Simulation summary

Q: What does HSE give for Cr at the Mn position (Cr_{Mn}) in CsCl-type MnPd (1 in 16)?
A: The density of states N(E) averaged over approximately EF ± 0.4 eV is 0.370 states/eV per atom, the spin polarization around the Fermi energy is -1.36 %, the total magnetic moment per cell is 0.203 μ_B and the maximum site-projected spin moment is 4.526 μ_B.

Task: estimate the r²SCAN result for Li2AgAsS4(100) surface in I-42m (5.5 Å film).
Answer: electron affinity (EA) 3.84 eV

Task: estimate the r²SCAN result for the (110) surface of TaRu3Al2 in P4/mmm (4.3 Å film).
Answer: surface energy σ 2.65 J/m2

Task: estimate the DFT-LDA result for Mn2SnS6 in C2/m.
Answer: magnetic moment 0.66 μ_B/atom

Q: What does BEEF-vdW give for IrRh2Co4Ni in I4/mmm (remark: doubtful: it includes the strain energy of another functional's geometry)?
A: The E_mix (ref. IrRh2Ni5 and IrRh2Co5, both I4/mmm) is -2.837 meV atom⁻¹.

Task: estimate the r²SCAN result for BZrN2Cl in I-4m2.
Answer: a 3.954 Å, unit cell dimension c 8.814 Å, volumetric mass density 3.988 g/cm^3, mean nearest-neighbour (NN) spacing 1.795 Å and minimum interatomic distance 1.340 Å

Task: estimate the GGA-PBEsol result for K at the La position (K_{La}) (next to 4 Ga and 8 Si) in La2GaSi3 in Fmmm (25% K).
Answer: density of states N(E) averaged over approximately EF ± 0.4 eV 0.496 states/eV per atom

In the lab, undoped SiO2 (phase not stated) shows a band gap of 9.0 eV (indirect).
Task: estimate the DFT-LDA result for Pt at the Si position (Pt_{Si}) in silica (SiO2) in I-42d (1 in 16).
Answer: computed widest band gap in the vicinity of the Fermi level 1.884 eV and computed electronic gap between occupied and empty levels 0.366 eV